First-principles data

Ga₂InPSb₂ (No. 156), with the lattice vectors of InGa₂PAs₂; DFT (PBEsol); density of states N(E) averaged over approximately EF ± 0.2 eV 0.116 states/eV per atom
Cu2CoGeS4 (I-42m); DFT (PBEsol) (remark: not the ground state); density of states N(E) averaged over approximately EF ± 0.2 eV 0.500 states/eV per atom; spin polarization around the Fermi energy -47.71 %; max. atomic spin moment ms 1.854 μB
Ge₂HfNi (No. 31); LAK; density of states N(E) averaged over approximately EF ± 0.2 eV 0.357 states/eV per atom
CrEu₂MnSb₄ (No. 44); r2SCAN meta-GGA (remark: doubtful); density of states N(E) averaged over approximately EF ± 0.2 eV 0.767 states/eV per atom; spin polarization around the Fermi energy 0.49 %
CuZr (Pm-3m), +0.5% uniaxial strain along [110]; revPBE; density of states N(E) averaged over approximately EF ± 0.2 eV 1.399 states/eV per atom; mean Fermi speed 2.935 10⁵ m/s
C₂NbSi (No. 160), applied [112̄0]–[11̄00] shear of +3.6%; DFT (PBE); density of states N(E) averaged over approximately EF ± 0.2 eV 0.471 states/eV per atom; mean Fermi speed 3.303 10⁵ m/s; strain energy Es 6.278 meV atom⁻¹; σ_shear 4.497 GPa
1T-PtSe₂, with the lattice vectors of PtS₂; rev-vdW-DF2; density of states N(E) averaged over approximately EF ± 0.2 eV 0.303 states/eV per atom; mean Fermi speed 4.936 10⁵ m/s; Voigt–Reuss–Hill shear modulus 51.20 GPa; VRH Young's modulus 135.0 GPa; C11 241.1 GPa; C12 108.1 GPa
β′-AgZn (No. 221); revPBE; density of states N(E) averaged over approximately EF ± 0.2 eV 0.249 states/eV per atom; mean Fermi speed 14.96 10⁵ m/s